| Compound | Space group | System | Method | Result |
|---|---|---|---|---|
| InAl3B2As6 | P3m1 | on the lattice of InAl3B2P6 | DFT-r2SCAN | mean distance to the nearest neighbour 2.224 Å; mean distance from the As site to its first shell of neighbours 2.277 Å |
| NbRu2Pt | P4/mmm | +1.12% shear strain between [100] and [001] | DFT-r2SCAN | mean distance to the nearest neighbour 2.730 Å; shortest distance from Ru to its first shell of neighbours 2.730 Å; longest distance from Ru to its first shell of neighbours 2.771 Å |
| ε-tetramanganese nitride | - | +1.5% uniaxial deformation along [001], cell otherwise fixed | DFT-r2SCAN | mean distance to the nearest neighbour 2.163 Å; shortest distance from Mn to its first shell of neighbours 1.992 Å; longest distance from Mn to its first shell of neighbours 2.838 Å |
| ZnIn₂ZrN₄ | I4̄ | fixed ZnSc₂ZrN₄ cell | DFT-HSE06 | mean distance to the nearest neighbour 2.071 Å; mean distance from the In site to its 4 nearest neighbours 2.133 Å |
| Hf₂V₃NbN₆ | P6̄m2 | fixed Hf₂Ta₃NbN₆ cell | DFT-r2SCAN | mean distance to the nearest neighbour 2.207 Å; mean distance from the V site to its 6 nearest neighbours 2.176 Å |
| NaTlTe₂ | P4̄m2 | fixed NaInTe₂ cell | DFT-HSE06 | mean distance to the nearest neighbour 2.891 Å; mean distance from the Tl site to its 4 nearest neighbours 2.843 Å |
| Zr₂AgSi | P4/mmm | fixed Zr₂AgAl cell | DFT-r2SCAN | mean distance to the nearest neighbour 2.912 Å; mean distance from the Si site to its 12 nearest neighbours 2.928 Å |
| BaAg₃Ge | I4mm | fixed BaAg₃Pb cell | DFT-PBEsol | mean distance to the nearest neighbour 2.863 Å; mean distance from the Ge site to its 5 nearest neighbours 2.698 Å |
| Fe₂Mn₃Ni | C2/m | fixed Fe₂Pd₃Ni cell | DFT-PBEsol | mean distance to the nearest neighbour 2.572 Å; mean distance from the Mn site to its 12 nearest neighbours 2.643 Å |
| CuInGeS₄ | I4̄ | fixed CuInSiS₄ cell | DFT-r2SCAN | mean distance to the nearest neighbour 2.268 Å; mean distance from the Ge site to its 4 nearest neighbours 2.224 Å |
| MoSSe | P2₁/m | fixed SnSSe cell | r²SCAN+rVV10 | mean distance to the nearest neighbour 2.478 Å; mean distance from the Mo site to its 6 nearest neighbours 2.569 Å |
| Mg₃ZnO₄ | C2/m | (100)-plane biaxial strain: +1.5%, cell clamped out of plane | DFT-r2SCAN | mean distance to the nearest neighbour 2.121 Å; shortest distance from O to its first shell of neighbours 2.113 Å; longest distance from O to its first shell of neighbours 2.157 Å |
| AgNb₂B₆ | P6/mmm | fixed MgNb₂B₆ cell | DFT-r2SCAN | mean distance to the nearest neighbour 1.976 Å; mean distance from the Ag site to its 12 nearest neighbours 2.456 Å |
| TiRh₅ | Cmmm | +2% uniaxial deformation along [001], cell otherwise fixed | DFT-r2SCAN | mean distance to the nearest neighbour 2.682 Å; shortest distance from Ti to its first shell of neighbours 2.674 Å; longest distance from Ti to its first shell of neighbours 2.739 Å |
| NbVW | I4mm | fixed VCrW cell | DFT-r2SCAN | mean distance to the nearest neighbour 2.561 Å; mean distance from the Nb site to its 8 nearest neighbours 2.620 Å |
| NbRu2Al | Fm-3m | +1.5% biaxial strain in the (001) plane, other dimensions held | DFT-r2SCAN | mean distance to the nearest neighbour 2.692 Å; shortest distance from Ru to its first shell of neighbours 2.692 Å; longest distance from Ru to its first shell of neighbours 2.692 Å |